Simulation summary

Formula & Symmetry & Case & Theory & Remark & Result \\
\hline
ferroelectric orthorhombic hafnium oxide & - & Si$_{Hf}$–O$_{i}$ center, charge +1, spin 1/2, about C1 symmetry, nucleus: Si with 6 O at 1.72 to 1.89 Å, part of the defect, 1.81 Å from the atom with the most spin & HSE06 hybrid DFT & the electron may be partly the host's own; the isotropic part lacks core polarization & weakest principal silicon-29 hyperfine coupling 14.3 MHz; median-magnitude eigenvalue of A(²⁹Si) 16.5 MHz; silicon-29 hyperfine interaction along the principal axis of strongest coupling 17.0 MHz \\
gas-phase dissociative electron attachment e⁻ + WCl5(NMe3) → WCl5⁻ + NMe3 & - & - & PBE0-D3(BJ)//ωB97X-D3(BJ) & not checked against measurements & minimum energy thermochemically required for the reaction at 0 K -2.26 eV \\
Mg-Si co-doped h-BN-like AlN (8.33% Mg, 8.33% Si of cation sites), constrained to be planar & - & clamped to the wurtzite phase's (0001) plane at -3% biaxial strain, one quasi-random Al40Mg4Si4N48 cell & r2SCAN+rVV10 & not checked against measurements & a-axis lattice constant 3.016 Å; unit-cell dimension along the c axis 4.691 Å \\
gaseous TeO(OH) & - & name: hydroxooxotellurium & G0W0@ωB97X-D3(BJ)//ωB97X-D3(BJ) & not checked against measurements & vertical ionization energy from occupied level 7 (counted from the HOMO, degenerate levels as one) 12.6 eV; vertical ionization energy from occupied level 8 (counted from the HOMO, degenerate levels as one) 13.0 eV; vertical ionization energy from occupied level 9 (counted from the HOMO, degenerate levels as one) 13.8 eV; vertical ionization energy from occupied level 10 (counted from the HOMO, degenerate levels as one) 14.0 eV; vertical ionization energy from occupied level 11 (counted from the HOMO, degenerate levels as one) 16.5 eV; vertical ionization energy from occupied level 12 (counted from the HOMO, degenerate levels as one) 19.8 eV \\
a shorted capacitor of polar (Pca21) Hf0.5Zr0.5O2 (001) between W(110) electrodes & - & 8 cation planes thick, ordered alloy, bcc W strained to fit the film, abrupt single-domain model, polarization counted from cubic fluorite, with Ru in place of the metal of the electrode's first plane at its top interface & TASK on r2SCAN+rVV10 geometries & not checked against measurements; an electrode reconstructed; such voltages were far off in lab checks, mostly with the wrong sign & (φ$_{n}$^top − φ$_{n}$^bottom)/e at zero displacement field 0.36 V \\
Y-substituted AlN in the layered hexagonal phase, kept flat, with Y at 8.33% cation-site occupancy & - & clamped to the wurtzite phase's (0001) plane at +3% biaxial strain, one quasi-random Al44Y4N48 cell & r2SCAN meta-GGA & not checked against measurements & film energy relative to the wurtzite-type film 215.7 meV per formula unit \\
cubic Mg$_{3}$CdTe$_{4}$ & P$\bar{4}$3m & substitutional vanadium on the cadmium site, an ordered alloy & DD-RSH-CAM & this method missed its lab check on levels & FWHM at 300 K of the luminescence from electron capture by a centre of charge +1 0.35 eV \\
reactant complex of the gas-phase oxidative addition Pt(acac)2 + CH3OH → PtH(CH3O)(acac)2 & - & singlet; acac: acetylacetonate & ωB97M-V//ωB97X-D3(BJ) & not checked against measurements & H − H(separated reactants) at 298 K -29.4 kJ/mol \\
Ga vacancy near the Si$_{3}$N$_{4}$ interface on both polar faces of Al$_{0.25}$Ga$_{0.75}$N & - & 0.7 Å into the Al0.25Ga0.75N from interface 1, the metal face, (0001), of Al0.25Ga0.75N against Si3N4, at a site bonded to 4 N & HSE06 hybrid DFT & one site in one model; this method missed its lab check & U_eff = E(q+1) + E(q−1) − 2E(q) at q = -1 0.61 eV; U_eff = E(q+1) + E(q−1) − 2E(q) at q = -2 0.55 eV \\
otherwise H-covered Si(001)-2×1 & - & reaction GeH3SiH3(g) → GeH3* + SiH3* (dissociative adsorption) at neighbouring atoms of two dimers in one row (bare Si and bare Si), 2.36 nm² cell & HSE06-D3(BJ)//r2SCAN+rVV10 & r2SCAN+rVV10 missed its lab check on barriers & barrier height referenced to the adsorbed state 0.23 eV; transition-state energy relative to the separated reactants -0.40 eV; ΔE‡_overall, largest rise from any state to a subsequent one 0.23 eV \\
amorphous SiO2 with 4.1 OH per nm² & - & band of the Hf-O stretch of OH bonded to Hf (one mode per cell) at the reacting site after the step (O)2Hf(NEtMe)2* + H2O → (O)2Hf(NEtMe)(OH)* + HNEtMe (earlier: Hf(NEtMe)4 binds at O-H and loses NEtMe as HNEtMe, then the grafted group loses NEtMe as HNEtMe to another O-H), 1.5 nm² cell & DFT (PBEsol) & not checked against measurements; one small patch, and a learned potential made the glass; the product may have lower forms; less sure, as it couples to atoms that were held & infrared intensity per cell for polarization perpendicular to the surface 67 km/mol \\
gaseous MoO(OH)2 & - & name: dihydroxooxomolybdenum & G0W0@ωB97X-D3(BJ)//ωB97X-D3(BJ) & not checked against measurements; a ground state's spin is unsure & vertical ionization energy from occupied level 1 (counted from the HOMO, degenerate levels as one) 8.5 eV; vertical ionization energy from occupied level 2 (counted from the HOMO, degenerate levels as one) 9.1 eV; vertical ionization energy from occupied level 3 (counted from the HOMO, degenerate levels as one) 11.9 eV; vertical ionization energy from occupied level 4 (counted from the HOMO, degenerate levels as one) 12.1 eV; vertical ionization energy from occupied level 5 (counted from the HOMO, degenerate levels as one) 12.6 eV; vertical ionization energy from occupied level 6 (counted from the HOMO, degenerate levels as one) 12.8 eV \\